Computed values

orthorhombic YNbON₂ (No. 26) / r²SCAN shifted to the HSE06 gap / refractive index along the a axis at 589 nm 3.39 / RI at 589 nm (along b) 2.97 / refractive index for 589 nm light polarised parallel to the c-axis 3.14
orthorhombic CsLi₂Br₂Cl (No. 63) / r²SCAN+rVV10 shifted to the HSE06 gap / refractive index along the a axis at 589 nm 1.69 / RI at 589 nm (along b) 1.68 / refractive index for 589 nm light polarised parallel to the c-axis 1.69
monoclinic La₂CdRhO₆ (No. 14) / r²SCAN shifted to the HSE06 gap / RI at 589 nm (along b) 0.43 / n (λ = 589 nm, E at 11° to c) 1.43 / refractive index for 589 nm light polarised at an angle of 46° to the a-axis 1.97
orthorhombic PHF₂ (No. 19) / r²SCAN+rVV10 shifted to the HSE06 gap / refractive index along the a axis at 589 nm 1.94 / RI at 589 nm (along b) 1.68 / refractive index for 589 nm light polarised parallel to the c-axis 1.63
NaTlFe2Br8 (C2/m) / r²SCAN+U+rVV10 shifted to the HSE06 gap / refractive index for 589 nm light polarised at an angle of 19° to the a-axis 2.02 / RI at 589 nm (along b) 2.06 / n (λ = 589 nm, E at 13° to c) 2.12
monoclinic LiNbSiO₅ (No. 15) / r²SCAN shifted to the HSE06 gap / refractive index at 589 nm normal to the bc plane 1.90 / RI at 589 nm (along b) 1.94 / refractive index for 589 nm light polarised parallel to the c-axis 2.03
orthorhombic Ba₂BiFeO₅ (No. 36) / r²SCAN+U shifted to the HSE06 gap / refractive index along the a axis at 589 nm 2.21 / RI at 589 nm (along b) 2.13 / refractive index for 589 nm light polarised parallel to the c-axis 2.14
orthorhombic Rb₂KGaAs₂ (No. 72) / r²SCAN+rVV10 shifted to the HSE06 gap / refractive index along the a axis at 589 nm 3.18 / RI at 589 nm (along b) 3.30 / refractive index for 589 nm light polarised parallel to the c-axis 3.15
orthorhombic FeUO₄ (iron uranate) (No. 29) / r²SCAN+U shifted to the HSE06 gap / refractive index along the a axis at 589 nm 2.61 / RI at 589 nm (along b) 2.51 / refractive index for 589 nm light polarised parallel to the c-axis 2.40
monoclinic Ba₂CdUO₆ (No. 12) / r²SCAN shifted to the HSE06 gap / RI at 589 nm (along b) 2.05 / n(589 nm) nearly ⊥ bc 2.05 / n (λ = 589 nm, E at 9° to c) 2.07
Ca9Fe2N8 (C2/m) / r²SCAN shifted to the HSE06 gap / n (λ = 589 nm, E at 13° to c) 2.32 / refractive index for 589 nm light polarised at an angle of 34° to the a-axis 2.65 / refractive index for 589 nm light polarised at an angle of 14° to the b-axis 2.69
NaAlCr2O8 (C2/m) / r²SCAN shifted to the HSE06 gap / refractive index for 589 nm light polarised at an angle of 20° to the a-axis 2.11 / RI at 589 nm (along b) 2.16 / n (λ = 589 nm, E at 19° to c) 2.18
triclinic C₈H₁₈Cl₂N₆O₄Pt (No. 2) / r²SCAN+rVV10 shifted to the HSE06 gap / refractive index for 589 nm light polarised at an angle of 39° to the b-axis 1.66 / refractive index for 589 nm light polarised at an angle of 54° to the a-axis 1.78 / refractive index for 589 nm light polarised at an angle of 56° to the b-axis 1.84
trigonal LaPdBr (No. 164) / r²SCAN+rVV10 shifted to the HSE06 gap / index of refraction at 589 nm for light polarized perpendicular to the c-axis 1.94 / refractive index for 589 nm light polarised parallel to the c-axis 2.30
MgPoO3 (Pnma) / r²SCAN shifted to the HSE06 gap / refractive index along the a axis at 589 nm 2.31 / RI at 589 nm (along b) 2.41 / refractive index for 589 nm light polarised parallel to the c-axis 2.38
monoclinic Cs₃Sr₂NpO₆ (No. 12) / r²SCAN shifted to the HSE06 gap / n (λ = 589 nm, E at 16° to c) 1.86 / refractive index for 589 nm light polarised at an angle of 33° to the a-axis 1.89 / RI at 589 nm (along b) 1.90
monoclinic C₁₂H₈CdCl₂N₂ (No. 15) / r²SCAN+rVV10 shifted to the HSE06 gap / n (λ = 589 nm, E at 28° to c) 1.63 / RI at 589 nm (along b) 2.03 / refractive index for 589 nm light polarised at an angle of 45° to the a-axis 2.27
hexagonal Sm₃CuGeS₇ (No. 173) / r²SCAN shifted to the HSE06 gap / index of refraction at 589 nm for light polarized perpendicular to the c-axis 2.80 / refractive index for 589 nm light polarised parallel to the c-axis 2.70
orthorhombic Mg₂(O₂)F₅ (No. 65) / r²SCAN shifted to the HSE06 gap / refractive index along the a axis at 589 nm 2.36 / RI at 589 nm (along b) 2.44 / refractive index for 589 nm light polarised parallel to the c-axis 1.44
Sr3TiVO7 (I4mm) / r²SCAN+U shifted to the HSE06 gap / index of refraction at 589 nm for light polarized perpendicular to the c-axis 2.14 / refractive index for 589 nm light polarised parallel to the c-axis 2.23
monoclinic BaZnSbF₇ (No. 14) / r²SCAN shifted to the HSE06 gap / n (λ = 589 nm, E at 30° to c) 1.64 / refractive index for 589 nm light polarised at an angle of 26° to the a-axis 1.66 / RI at 589 nm (along b) 1.68
orthorhombic BaSeS (No. 66) / r²SCAN+rVV10 shifted to the HSE06 gap / refractive index along the a axis at 589 nm 2.84 / RI at 589 nm (along b) 7.37 / refractive index for 589 nm light polarised parallel to the c-axis 2.23
FeRuP4 (P2/m) / r²SCAN shifted to the HSE06 gap / RI at 589 nm (along b) 3.99 / n (λ = 589 nm, E at 7° to c) 4.43 / n(589 nm) nearly ⊥ bc 4.59
monoclinic C₁₅H₁₄O₆ (No. 4) / r²SCAN+rVV10 shifted to the HSE06 gap / RI at 589 nm (along b) 1.62 / refractive index for 589 nm light polarised at an angle of 26° to the a-axis 1.69 / n (λ = 589 nm, E at 19° to c) 1.79
monoclinic Li₂MnIrO₆ (No. 5) / r²SCAN+U shifted to the HSE06 gap / refractive index along the a axis at 589 nm 2.87 / refractive index at 589 nm normal to the ab plane 2.97 / RI at 589 nm (along b) 3.03
triclinic C₇H₁₂AgBrN₂O₇S (No. 2) / r²SCAN+rVV10 shifted to the HSE06 gap / refractive index for 589 nm light polarised at an angle of 26° to the a-axis 1.58 / n (λ = 589 nm, E at 43° to c) 1.82 / refractive index for 589 nm light polarised at an angle of 44° to the b-axis 1.87
Cs3Pb2Cl7 (I4/mmm) / r²SCAN+rVV10 shifted to the HSE06 gap / index of refraction at 589 nm for light polarized perpendicular to the c-axis 1.93 / refractive index for 589 nm light polarised parallel to the c-axis 1.88
trigonal RbInPaCl₆ (No. 163) / r²SCAN+rVV10 shifted to the HSE06 gap / index of refraction at 589 nm for light polarized perpendicular to the c-axis 1.76 / refractive index for 589 nm light polarised parallel to the c-axis 1.72
orthorhombic Cs₂SrCl₄ (No. 55) / r²SCAN+rVV10 shifted to the HSE06 gap / refractive index along the a axis at 589 nm 1.62 / RI at 589 nm (along b) 1.61 / refractive index for 589 nm light polarised parallel to the c-axis 1.62
monoclinic Rb₂SiTe₃ (No. 12) / r²SCAN+rVV10 shifted to the HSE06 gap / RI at 589 nm (along b) 2.30 / refractive index for 589 nm light polarised at an angle of 20° to the a-axis 2.47 / n (λ = 589 nm, E at 14° to c) 2.51
orthorhombic Zn₄Ta₂O₉ (No. 60) / r²SCAN shifted to the HSE06 gap / refractive index along the a axis at 589 nm 2.09 / RI at 589 nm (along b) 2.11 / refractive index for 589 nm light polarised parallel to the c-axis 2.04
orthorhombic CrWO₄ (No. 65) / r²SCAN+U shifted to the HSE06 gap / refractive index along the a axis at 589 nm 2.77 / RI at 589 nm (along b) 2.59 / refractive index for 589 nm light polarised parallel to the c-axis 2.63